Calculated properties

HSEsol run on (11-20) K2CuIrH6 surface (P-3m1), film thickness 8.4 Å finished: calculated band-gap energy = 2.52 eV
GGA-PBEsol run on Ca4Pt3Ag (R-3m), (10-10) surface, 4.3 Å film finished: calculated band-gap energy = 0.00 eV
GGA-PBEsol run on MnCo3Ga4 (P4/mmm) finished: calculated band-gap energy = 0.00 eV
PBEsol+DMFT run on (010) NbCoAs surface (Pnma), film thickness 3.7 Å finished: calculated band-gap energy = 0.00 eV
r2SCAN+SOC run on LaSnSe (I4/mmm) finished: calculated band-gap energy = 0.00 eV
HSE06 run on Zr3NbC2N2 (R-3m), (11-20) surface, 6.4 Å film finished: calculated band-gap energy = 0.00 eV
LDA run on RbGaSbH (P3m1) finished: calculated band-gap energy = 0.52 eV
r2SCANh run on CsRbLiDyBr6 (Pmmm) finished: calculated band-gap energy = 2.50 eV
HSE06 run on WP (P-6m2) finished: calculated band-gap energy = 0.00 eV [experiment: WP (B31, Pnma): band gap = 0 eV (a metal, no gap)]
HSE12s run on Rh8Pt (I4/mmm) finished: calculated band-gap energy = 0.00 eV
r2SCAN+D3(BJ) run on SbAgSe2 (R-3m) finished: calculated band-gap energy = 0.00 eV [experiment: SbAgSe2 (Fm-3m): band gap = 0.58 eV (298 K)]
PBEsol+DMFT run on CaMnIrO4 (P2/m) finished: calculated band-gap energy = 1.26 eV
r²SCAN run on MgSc2Au4In, (11-20) slab, ~12 Å thick ({110} of the parent cubic lattice), outermost In replaced by Sn finished: calculated band-gap energy = 0.00 eV
LDA run on (110) CaSbO4 surface (P-1), film thickness 11.4 Å finished: calculated band-gap energy = 2.30 eV
HISS run on CsScMnBr6 (P312) finished: calculated band-gap energy = 4.77 eV
r²SCAN run on FrAgF5 (C2/m) finished: calculated band-gap energy = 0.00 eV
HSE06 run on (110) Ba5AuAg4 surface (P4/mmm), film thickness 11.3 Å finished: calculated band-gap energy = 0.00 eV
GGA-PBEsol run on RbHgBr3 (C2/m) finished: calculated band-gap energy = 2.17 eV
r²SCAN run on (100) RhCuSe4 surface (P2/m), film thickness 14.4 Å finished: calculated band-gap energy = 0.00 eV
HSE06 run on MnAu2Zn, (110) slab, ~9 Å thick, outermost Au replaced by Pd finished: calculated band-gap energy = 0.00 eV
GGA-PBEsol run on CaCdCu4O6 (Pmm2) finished: calculated band-gap energy = 0.00 eV
HISS run on NbS2 (R3m) finished: calculated band-gap energy = 0.00 eV [experiment: NbS2 (phase not stated): band gap = 0 eV (a metal, no gap)]
r²SCAN run on KTl, (11-20) slab, thickness t ≈ 11 Å finished: calculated band-gap energy = 0.00 eV
HSE06 run on ThCd2 (P6/mmm), (10-11) surface, 10.6 Å film finished: calculated band-gap energy = 0.00 eV